Calculated properties

compound; space group; system; theory; calculated VBM–CBM gap [eV]; observed
Hf3TiP4; P3m1; -; HSE; 0.00; -
MoSnTe4; No. 36; -; PBEsol+DMFT; 0.00; -
ordered Hf0.5Ti0.5In0.5Al0.25Ga0.25; No. 25; -; HSE; 0.00; -
RbBrCl2; No. 166; -; RS-DDH; 5.00; -
VRuCoPd; No. 47; -; PBEsol+SOC; 0.00; -
Li3Y3Pd2PtSi3; No. 8; ordered variant in Cm; HSE; 0.99; -
niobium diselenide (NbSe2); No. 160; -; r2SCAN-L; 0.00; NbSe2 (2H, P63/mmc): band gap 0 eV (a metal, no gap)
Ca2Ga2O5; Ima2; +1% biaxial strain in the (001) plane; HSEsol; 3.66; -
silicon disulfide (SiS2); No. 140; -; HSEsol; 4.11; -
FrAgCu2S2; No. 15; ordered variant in C2/c; mBEEF; 2.28; -
HfSTe; R-3m; at 8 GPa; SCAN+rVV10; 0.00; -
Rb2InBiCl6; No. 225; -; M06-2X; 3.79; -